Calculated properties

- Pt5TlSi [P4/mmm], under +2.25% of biaxial strain in the (001) plane (on the ordered crystal's own axes): GGA-PBEsol a-axis length 4.048 Å, lattice parameter c 6.957 Å
- NiAs2 (nickel diarsenide), (001) surface slab, ~9 Å thick, outermost Ni replaced by Pd: rev-vdW-DF2 density of states within about 0.2 eV of the Fermi energy 0.501 states/eV per atom
- (100)-oriented WGeSi surface [Cmcm, no. 63], t_film = 6.9 Å: DFT-LDA E_vac − EF 4.6 eV
- 4H-CdI2 [P63mc], sheet, 2 layers: r²SCAN+D3(BJ) electron affinity (EA) 3.8 eV
- SnTi3O8 [Immm, no. 71], substitutional N impurity at the O site (NO) (site 1 of 3), doped with 3.12% nitrogen: r²SCAN a-axis length 6.043 Å, unit-cell parameter b 6.599 Å, lattice parameter c 6.569 Å, mean distance between the dopant and its 3 nearest neighbours 2.052 Å, volumetric strain based on volume per atom 0.723 %
- (010)-oriented Ta2S5 surface [Pmmn, no. 59], t_film = 7.5 Å: GGA-PBEsol electron affinity (EA) 5.4 eV
- ordered Ba0.5Sr0.5Zr0.5Ti0.5O3 [F-43m, no. 216]: PBEsol+U (remark: doubtful) hole effective mass (harmonic mean over directions) 1.189 m_e
- SbVTe4 [Pmn21, no. 31]: GGA-PBEsol a-axis length 3.577 Å, unit-cell parameter b 6.297 Å, lattice parameter c 14.19 Å, calculated density 7.097 g/cm3, average distance from each atom to its closest neighbor 2.760 Å, shortest interatomic distance d_min 2.706 Å
- Zn5CdSe5Te [Cm, no. 8], neutral interstitial Se (Se_i), 36-atom supercell, referenced to the pure elements: r²SCAN+D3(BJ)-ATM formation enthalpy 1.9 eV
- α-PbO2-type germanium(IV) oxide, substitutional Ag impurity at the Ge site (AgGe), doped with 25% silver: PBE0 calculated largest Eg near the Fermi energy 1.671 eV, calculated E_LUMO − E_HOMO 1.579 eV, total magnetization of the cell 0.998 μB, maximum atom-resolved spin moment 0.346 μB [measured: undoped GeO2 (amorphous): optical gap = 5.63 eV]
- α-quartz SiO2 [P3221], (0001) surface, 11.0 Å film: GGA-PBE electron affinity (EA) 4.7 eV [measured: SiO2 (amorphous): electron affinity = 0.9 eV (298 K)]
- CoFeB2 [Pmn21, no. 31]: GGA-PBEsol magnetization M 0.3 μB/atom
- Al4CuRu [P4/mmm, no. 123]: GGA-PBEsol ΔHf -0.2 eV per atom
- GeSb2Se2Te2 [R3m, no. 160], substitutional Bi impurity at the Sb site (BiSb) (site 2 of 2), substituted fraction x = 1/8: LAK (remark: doubtful: it includes the strain energy of another functional's geometry) ΔE_sub -0.3 eV
- (100)-oriented Zr5C2N3 surface [C2/m, no. 12], t_film = 14.6 Å: r²SCAN E_vac − EF 2.4 eV
- ZrPtGe [F-43m], Ag substituting for Pt, 1 in 8: GGA-PBEsol a-axis length 6.146 Å, mean distance between the dopant and its 8 nearest neighbours 2.686 Å, volumetric strain based on volume per atom 0.609 %
- vacancy-ordered double perovskite rubidium hexaiodoplatinate(IV), neutral O interstitial defect (O_i), 36-atom host supercell: r²SCAN (remark: doubtful: the moment doesn't fit the electron count, so bands are partly filled on this k-mesh) calculated E_LUMO − E_HOMO 0.000 eV
- (100)-oriented θ-aluminum(III) oxide surface [C2/m, no. 12], t_film = 5.8 Å: SevenNet-l3i5 (machine-learned potential) surface energy 0.6 J/m² [measured: Al2O3 (phase not stated): mean surface energy = 0.9 J/m²]
- Zn3BN3 [P4/mmm]: GGA-PBE volume 11 Å³ per atom
- Al2GaN3 [P3m1, no. 156], substitutional O impurity at the N site (ON) (site 5 of 6), substituted fraction x = 1/24: GGA-PBE a-axis length 3.166 Å, lattice parameter c 15.35 Å, mean distance between the dopant and its 4 nearest neighbours 1.978 Å, volumetric strain based on volume per atom 0.910 %
- δ-TiH2 [Fm-3m], (111) surface, 7.7 Å film: r²SCAN (remark: doubtful: it includes the strain energy of another functional's geometry) surface energy 1.4 J/m²
- (11-20)-oriented TaWTiC3 surface [P3m1, no. 156], t_film = 4.6 Å: GGA-PBEsol surface energy 3.5 J/m²
- BiPdHf [I4mm, no. 107], neutral Bi on the Hf site (BiHf), 27-atom host supercell: GGA-PBE mean outward relaxation of the nearest neighbours around the defect 0.261 Å, maximum change in position of a host atom 0.261 Å
- (010)-oriented MnP-type chromium monoarsenide surface, t_film = 7.2 Å: r²SCAN (remark: doubtful: it includes the strain energy of another functional's geometry) surface energy 1.1 J/m²
- Al7Cu [Pmmm, no. 47]: GGA-PBEsol (remark: doubtful) density of states within about 0.4 eV of the Fermi energy 0.368 states/eV per atom
- LaSr3Si8 [R32, no. 155], substitutional As impurity at the Si site (AsSi) (site 1 of 2), substituted fraction x = 1/16: r²SCAN+SOC density of states within about 0.4 eV of the Fermi energy 0.318 states/eV per atom
- ordered Sc0.5Al0.5N [C2/m, no. 12], biaxially strained by +1% in the (11-20) plane ({110} in cubic notation): GGA-PBE a-axis length 5.349 Å, unit-cell parameter b 3.044 Å, lattice parameter c 5.300 Å
- Cu3Al2 [C2/m]: WC calculated bandgap 0.0 eV [measured: Cu3Al2 (δ): band gap = 0 eV (metallic, no gap)]
- SC16 GaAs [Pa-3], (110) surface, 12.2 Å film: r²SCAN calculated smallest direct gap 0.478 eV [measured: bulk GaAs (zincblende, F-43m): band gap = 1.4 eV]
- ZnGePAs [R3m], Al substituting for Zn, 25% Al: GGA-PBE a-axis length 4.033 Å, lattice parameter c 19.18 Å, mean distance between the dopant and its 4 nearest neighbours 2.446 Å, volumetric strain based on volume per atom 1.077 %
- SnHf, (11-20) surface slab, around 8 Å in thickness: LDA (VWN) density of states within about 0.2 eV of the Fermi energy 0.519 states/eV per atom
- AlBN2, (11-20) film, about 8 Å thick ({110} on the underlying cubic axes), with As for the outermost Al: PBEsol0 calculated bandgap 4.6 eV